compound, space group, functional, result
BaRhGa₃ intermetallic, No. 74, r2SCAN meta-GGA, imaginary dielectric function ε_2 (interband only) at 0.5 eV 22; imaginary dielectric function ε_2 (interband only) at 0.75 eV 27; imaginary dielectric function ε_2 (interband only) at 1 eV 28; imaginary dielectric function ε_2 (interband only) at 1.25 eV 25; imaginary dielectric function ε_2 (interband only) at 1.5 eV 24; imaginary dielectric function ε_2 (interband only) at 2 eV 27
Sc₄Sb₃ (scandium antimonide), No. 220, r2SCAN meta-GGA, G-modulus 40.0 GPa; E-modulus 102 GPa; Poisson's ratio ν 0.28; ρ 5.47 g/cm3; bulk modulus 76.0 GPa; elastic anisotropy (universal index) 0.10